Calculated properties

| crystal | space group | functional | average net Bader charge per Mg atom [e] | average net Bader charge per Zr atom [e] | average net Bader charge per Rh atom [e] |
|---|---|---|---|---|---|
| orthorhombic intermetallic MgZr2Rh2 | Immm | r2SCAN | 1.50 | 1.41 | -2.16 |